First-principles data

Calculations on a neutral silicon-on-germanium antisite in ordered Ge0.125Si0.875 (space group R3, #146) (32-atom cell, Si-rich growth conditions) with PET-MAD-S 1.6 (machine-learned potential) yield an E_form of 1.58 eV.
Calculations on a neutral vacant magnesium site (site 2 of 2) in ordered Mg0.75Zn0.25O (space group R-3m, #166) (32-atom supercell, elemental reference states) with MACE-MPA-0 (machine-learned potential) yield an E_form of 6.42 eV.
With SevenNet-l3i5 (machine-learned potential), we obtain for a neutral vacant potassium site in ordered KTa0.5Nb0.5O3 (space group Fm-3m, #225) (30-atom supercell, elemental reference states) an E_form of 3.98 eV.
Calculations on a neutral vacant zirconium site in ZrMoN2 (zirconium molybdenum nitride) (space group P-6m2, #187) (32-atom supercell, elemental reference states) with PBE yield an E_form of 3.30 eV.
With SevenNet-l3i5 (machine-learned potential), we obtain for a neutral vacant fluorine site (site 1 of 2) in lithium hexafluorotitanate (space group P4_2/mnm, #136) (36-atom supercell, elemental reference states) an E_form of 4.34 eV.
Calculations on a neutral vacant strontium site in cubic strontium dichloride (24-atom cell, Sr-rich growth conditions) with r2SCAN yield an E_form of 11.06 eV.
Calculations on a neutral antimony-on-nickel antisite in La2NiZnSb4 (lanthanum nickel zinc antimonide) (space group P-4m2, #115) (32-atom supercell, elemental reference states) with PET-OMat-S (machine-learned potential) yield an E_form of 2.24 eV.
With r2SCAN, we obtain for a neutral Ge vacancy in Ge3Si3N8 (space group P-6) (28-atom cell, from the pure elements) an E_form of 9.08 eV.